Computed values

an O vacancy with added 2 H near the interface of amorphous SiO2 on amorphous InGaZnO4, 1.6 Å into the amorphous SiO2 from interface 1 | TASK (remark: one site in one model; one charge is only metastable; includes a wider rearrangement of the stack; its depth differs with its charge; the same calculation in HSE06 missed its lab check) | (+2/+1) charge transition level above the a-InGaZnO4 VBM 5.62 eV | (+2/0) charge transition level above the a-InGaZnO4 VBM 2.52 eV
O-vacancy complex with 2 N in place of 2 neighboring O, near the interface between amorphous Al2O3 and the amorphous InGaZnO4 beneath it, 0.2 angstroms inside the InGaZnO4 (amorphous) from interface 1 | HISS (remark: one site in one model; a metastable level in HSE06; the defect moves or rebonds away from this site; includes a wider rearrangement of the stack; the same calculation in HSE06 missed its lab check) | (+3/+2) charge transition level above the a-InGaZnO4 VBM 3.00 eV | (+2/+1) charge transition level above the a-InGaZnO4 VBM 3.16 eV
interstitial hydrogen near the interface between amorphous HfO2 and the underlying amorphous InGaZnO4, site in a-InGaZnO4 at 1.0 Å from interface no. 2, bound to 1 O in the +1 state and to 1 Hf plus 2 Zn in the -1 state | HISS (remark: one site in one model; one charge is only metastable; the same calculation in HSE06 missed its lab check) | (+1/-1) charge transition level above the a-InGaZnO4 VBM 4.65 eV